1. AgAuCa<sub>2</sub>P<sub>2</sub> [P-6m2, #187]: DFT-r2SCAN states at Fermi level with spin-orbit coupling 0.011 per eV per atom
2. Cl<sub>6</sub>NaSrTl [P-31c, #163]: r2SCAN+rVV10 field gradient Vzz (Sr) 2.79 ×10²¹ V/m², field gradient's asymmetry (Sr) 0.00, quadrupole coupling size (Sr) 20.6 MHz, highest NQR line (Sr) 3.43 MHz, field gradient Vzz (Cl) 13.0 ×10²¹ V/m², field gradient's asymmetry (Cl) 0.43
3. BaInPd<sub>2</sub> [P6<sub>3</sub>/mmc, #194]: DFT-r2SCAN nearest neighbours (Pd–In) 2.73 Å, nearest neighbours (Ba–Pd) 3.22 Å
4. Na<sub>3</sub>NpSe<sub>6</sub>Y<sub>2</sub> [C2/m, #12]: r2SCAN+rVV10 electron mass (along b) 0.46 m_e, electron mass (at 2° from a) 0.47 m_e, electron mass (at 2° from the normal to the ab plane) 0.70 m_e
5. AlGa<sub>5</sub>Y [P4/mmm, #123]: DFT-r2SCAN field gradient Vzz (Y) -2.05 ×10²¹ V/m², field gradient's asymmetry (Y) 0.00, field gradient Vzz (Al) 0.00 ×10²¹ V/m²
6. InPdPtY [P-6m2, #187]: DFT-r2SCAN elastic constant (C11) 181 GPa, elastic constant (C12) 111 GPa, elastic constant (C13) 88.0 GPa, elastic constant (C33) 163 GPa, elastic constant (C44) 38.1 GPa
7. AgInMg<sub>2</sub> [P4/mmm, #123]: DFT-r2SCAN states at the Fermi level 0.31 per eV per atom
8. V6GaSb [Pm-3]: DFT-r2SCAN net magnetic moment 0.15 μB per atom